Computed values

Within HSE06 + SOC, sample 26 of the contact of amorphous Ti₀.₅₀Si₀.₅₀ on silicon with Si replaced by B at plane 3, site 2 (4 Si neighbours) is found to have a segregation energy E_seg from the bulk of -1.03 eV and a change in n-type Schottky barrier height of 0.376 eV.

a Σ5(310) grain boundary in molybdenum with carbon replacing the host atom at the small-volume site was studied in PET-MAD (a learned potential), where its segregation energy per point defect equals -2.12 eV and its volume expansion per unit boundary area equals 0.386 Å.

a Σ13(510) W grain boundary with P at interstitial site 3 was studied in r²SCAN (VASP, on a learned potential's structure, cutoff ev: 450, mesh ang: 32, semicore: True), where its segregation energy per point defect equals -1.92 eV and its specific grain-boundary energy equals 1.27 J/m².

Within the mean of r²SCAN and BEEF-vdW, an oxygen adlayer on a Fe(110) slab at +3% strain with the second metal layer replaced by Ni is found to have an O adsorption energy at 1/4 ML coverage of -3.54 eV and an energy of interchanging the first and second layers of the O-covered surface of 0.25 eV per atom.